DFT results

Calculations on the gas-phase reaction AlH2(EtCp) → AlH2(cyclo[C(CH2)CHCHCHCH]) + CH3 with a collision-limit estimate on r2SCAN-D4//PBE0-D3(BJ) with Lindemann falloff (remark: not checked against measurements) yield a log10 of the upper-bound rate coefficient in s⁻¹ (300 °C, 100 Pa N₂ buffer gas) of -7.0.
Calculations on the gas-phase reaction Al(CH3CH(CH3)O)Cl2 → Al(CH3CHO)Cl2 + CH3 with a collision-limit estimate on CCSD(T)//PBE0-D3(BJ) with Lindemann falloff (remark: not checked against measurements) yield a log10 of the upper-bound rate coefficient in s⁻¹ (300 °C, 100 Pa N₂ buffer gas) of -13.9.
Calculations on the gas-phase reaction Al(CH3CH(CH2)CH3)2(MeCp) → Al(CH3CH(CH2)CH3)(MeCp)(CH3) + CH3CHCH2 with transition-state theory on r2SCAN-D4//PBE0-D3(BJ) with Lindemann falloff (remark: the same calculation in ωB97M-V missed its lab check on main-group rates; a bond opens before this saddle, over an unknown barrier) yield a log10 of the upper-bound rate coefficient in s⁻¹ (300 °C, 100 Pa N₂ buffer gas) of -1.3.
Calculations on the gas-phase reaction AlI → Al + I with a collision-limit estimate on ωB97M-V//PBE0-D3(BJ) with Lindemann falloff (remark: not checked against measurements) yield a log10 of the upper-bound rate coefficient in s⁻¹ (300 °C, 100 Pa N₂ buffer gas) of -25.2.
With a collision-limit estimate on PBE0-D3(BJ) with Lindemann falloff, we obtain for the gas-phase reaction SiI4 → SiI3 + I (remark: not checked against measurements) a log10 of the upper-bound rate coefficient in s⁻¹ (300 °C, 100 Pa N₂ buffer gas) of -8.4.
With a collision-limit estimate on CCSD(T)//PBE0-D3(BJ) with Lindemann falloff, we obtain for the gas-phase reaction CH3NNH → CH3 + NHN (remark: not checked against measurements) a log10 of the upper-bound rate coefficient in s⁻¹ (300 °C, 100 Pa N₂ buffer gas) of -5.5.
With a collision-limit estimate on PBE0-D3(BJ) with Lindemann falloff, we obtain for the gas-phase reaction MoO2Br → MoOBr + O (remark: not checked against measurements) a log10 of the upper-bound rate coefficient in s⁻¹ (300 °C, 100 Pa N₂ buffer gas) of -39.2.
With a collision-limit estimate on r2SCAN-D4//PBE0-D3(BJ) with Lindemann falloff, we obtain for the gas-phase reaction AlHBr2 → AlHBr + Br (remark: not checked against measurements) a log10 of the upper-bound rate coefficient in s⁻¹ (300 °C, 100 Pa N₂ buffer gas) of -24.6.
Calculations on the gas-phase reaction Ir(CH2CHCH2)(CO)3 → Ir(CH2CHCH2)(CO)2 + CO with a collision-limit estimate on r2SCAN-D4//PBE0-D3(BJ) with Lindemann falloff (remark: not checked against measurements) yield a log10 of the upper-bound rate coefficient in s⁻¹ (300 °C, 100 Pa N₂ buffer gas) of 6.1.
With a collision-limit estimate on PBE0-D3(BJ) with Lindemann falloff, we obtain for the gas-phase reaction WOCl3 → WCl3 + O (remark: not checked against measurements) a log10 of the upper-bound rate coefficient in s⁻¹ (300 °C, 100 Pa N₂ buffer gas) of -42.5.
With a collision-limit estimate on r2SCAN-D4//PBE0-D3(BJ) with Lindemann falloff, we obtain for the gas-phase reaction (CH3)2NNH2 → N(CH3)2 + NH2 (remark: not checked against measurements) a log10 of the upper-bound rate coefficient in s⁻¹ (300 °C, 100 Pa N₂ buffer gas) of -2.6.
Calculations on the gas-phase reaction CH3NHCN → CH3NCN + H with a collision-limit estimate on CCSD(T)//PBE0-D3(BJ) with Lindemann falloff (remark: not checked against measurements) yield a log10 of the upper-bound rate coefficient in s⁻¹ (300 °C, 100 Pa N₂ buffer gas) of -18.4.
With a collision-limit estimate on CCSD(T)//PBE0-D3(BJ) with Lindemann falloff, we obtain for the gas-phase reaction Ru(C2H5)Cp(CO)2 → Ru(C2H5)Cp(CO) + CO (remark: not checked against measurements; the bound may be far too high) a log10 of the upper-bound rate coefficient in s⁻¹ (300 °C, 100 Pa N₂ buffer gas) of 5.0.
With a collision-limit estimate on r2SCAN-D4//PBE0-D3(BJ) with Lindemann falloff, we obtain for the gas-phase reaction Cu(acac)2 → Cu(acac) + acac (acac: acetylacetonate) (remark: not checked against measurements) a log10 of the upper-bound rate coefficient in s⁻¹ (300 °C, 100 Pa N₂ buffer gas) of -9.6.
Calculations on the gas-phase reaction Ir(hfac)(CO)2 → Ir(CF3)(CO)2 + CF3C(O)CHCO (hfac: hexafluoroacetylacetonate) with transition-state theory on PBE0-D3(BJ) with Lindemann falloff (remark: the same calculation in ωB97M-V missed its lab check on main-group rates; the saddle lies below the separated products; a bond opens before this saddle, over an unknown barrier) yield a log10 of the upper-bound rate coefficient in s⁻¹ (300 °C, 100 Pa N₂ buffer gas) of -9.9.
With a collision-limit estimate on r2SCAN-D4//PBE0-D3(BJ) with Lindemann falloff, we obtain for the gas-phase reaction PtI2 → PtI + I (remark: not checked against measurements; spin-orbit coupling is treated only roughly; the program warned about an electronic state) a log10 of the upper-bound rate coefficient in s⁻¹ (300 °C, 100 Pa N₂ buffer gas) of -13.6.
With a collision-limit estimate on PBE0-D3(BJ) with Lindemann falloff, we obtain for the gas-phase reaction Co(iPr-dad)2 → Co(CH3CH(CH3)NCHCHNCHCH3)(iPr-dad) + CH3 (iPr-dad: 1,4-diisopropyl-1,4-diazabutadiene) (remark: not checked against measurements) a log10 of the upper-bound rate coefficient in s⁻¹ (300 °C, 100 Pa N₂ buffer gas) of 0.3.
With a collision-limit estimate on r2SCAN-D4//PBE0-D3(BJ) with Lindemann falloff, we obtain for the gas-phase reaction SiCl(CH3)3 → SiCl(CH2)(CH3)2 + H (remark: not checked against measurements) a log10 of the upper-bound rate coefficient in s⁻¹ (300 °C, 100 Pa N₂ buffer gas) of -19.5.
With a collision-limit estimate on ωB97M-V//PBE0-D3(BJ) with Lindemann falloff, we obtain for the gas-phase reaction WCl3 → WCl2 + Cl (remark: not checked against measurements; a ground state's spin is unsure) a log10 of the upper-bound rate coefficient in s⁻¹ (300 °C, 100 Pa N₂ buffer gas) of -25.2.
With a collision-limit estimate on ωB97M-V//PBE0-D3(BJ) with Lindemann falloff, we obtain for the gas-phase reaction WOBr2 → WBr2 + O (remark: not checked against measurements; a ground state's spin is unsure) a log10 of the upper-bound rate coefficient in s⁻¹ (300 °C, 100 Pa N₂ buffer gas) of -50.8.
Calculations on the gas-phase reaction Ru(C6H6)(chd) → Ru(C6H6) + chd (chd: 1,3-cyclohexadiene) with a collision-limit estimate on ωB97M-V//PBE0-D3(BJ) with Lindemann falloff (remark: not checked against measurements; unsure, as CCSD(T) disagrees; the products need a change of spin) yield a log10 of the upper-bound rate coefficient in s⁻¹ (300 °C, 100 Pa N₂ buffer gas) of -9.9.
With a collision-limit estimate on CCSD(T)//PBE0-D3(BJ) with Lindemann falloff, we obtain for the gas-phase reaction RuO4 → RuO3 + O (remark: not checked against measurements; the products need a change of spin) a log10 of the upper-bound rate coefficient in s⁻¹ (300 °C, 100 Pa N₂ buffer gas) of -18.3.
Calculations on the gas-phase reaction Si2H6 → SiH3SiH2 + H with a collision-limit estimate on ωB97M-V//PBE0-D3(BJ) with Lindemann falloff (remark: not checked against measurements) yield a log10 of the upper-bound rate coefficient in s⁻¹ (300 °C, 100 Pa N₂ buffer gas) of -16.5.
Calculations on the gas-phase reaction F2 → 2 F with a collision-limit estimate on ωB97M(2)//PBE0-D3(BJ) with Lindemann falloff (remark: not checked against measurements) yield a log10 of the upper-bound rate coefficient in s⁻¹ (300 °C, 100 Pa N₂ buffer gas) of -6.2.
Calculations on the gas-phase reaction MoCl4 → MoCl3 + Cl with a collision-limit estimate on r2SCAN-D4//PBE0-D3(BJ) with Lindemann falloff (remark: not checked against measurements) yield a log10 of the upper-bound rate coefficient in s⁻¹ (300 °C, 100 Pa N₂ buffer gas) of -16.1.
Calculations on the gas-phase reaction Ni(EtCp)2 → NiH(EtCp) + cyclo[C(CHCH3)CHCHCHCH] with transition-state theory on ωB97M(2)//ωB97M-V with Lindemann falloff (remark: the same calculation in ωB97M-V missed its lab check on main-group rates; the saddle lies below the separated products; a bond opens before this saddle, over an unknown barrier) yield a log10 of the upper-bound rate coefficient in s⁻¹ (300 °C, 100 Pa N₂ buffer gas) of -7.9.
With a collision-limit estimate on r2SCAN-D4//PBE0-D3(BJ) with Lindemann falloff, we obtain for the gas-phase reaction NiO → Ni + O (remark: not checked against measurements; a ground state's spin is unsure) a log10 of the upper-bound rate coefficient in s⁻¹ (300 °C, 100 Pa N₂ buffer gas) of -30.5.
Calculations on the gas-phase reaction MoO2F → MoO2 + F with a collision-limit estimate on CCSD(T)//PBE0-D3(BJ) with Lindemann falloff (remark: not checked against measurements; a large T1 diagnostic) yield a log10 of the upper-bound rate coefficient in s⁻¹ (300 °C, 100 Pa N₂ buffer gas) of -37.7.
With a collision-limit estimate on PBE0-D3(BJ) with Lindemann falloff, we obtain for the gas-phase reaction Al(iPr-amd)Cl2 → Al(CH3CH(CH3)NC(CH3)NCHCH3)Cl2 + CH3 (iPr-amd: N,N'-diisopropylacetamidinate) (remark: not checked against measurements) a log10 of the upper-bound rate coefficient in s⁻¹ (300 °C, 100 Pa N₂ buffer gas) of -8.8.
Calculations on the gas-phase reaction AlH2F → AlHF + H with a collision-limit estimate on CCSD(T)//PBE0-D3(BJ) with Lindemann falloff (remark: not checked against measurements) yield a log10 of the upper-bound rate coefficient in s⁻¹ (300 °C, 100 Pa N₂ buffer gas) of -20.2.
With a collision-limit estimate on ωB97M-V//PBE0-D3(BJ) with Lindemann falloff, we obtain for the gas-phase reaction Al(N(CH3)2)(C2H5)2 → Al(N(CH3)2)(C2H5) + C2H5 (remark: not checked against measurements) a log10 of the upper-bound rate coefficient in s⁻¹ (300 °C, 100 Pa N₂ buffer gas) of -10.7.
Calculations on the gas-phase reaction AlH2(CH3O) → AlH2 + CH3O with a collision-limit estimate on ωB97M-V//PBE0-D3(BJ) with Lindemann falloff (remark: not checked against measurements) yield a log10 of the upper-bound rate coefficient in s⁻¹ (300 °C, 100 Pa N₂ buffer gas) of -26.2.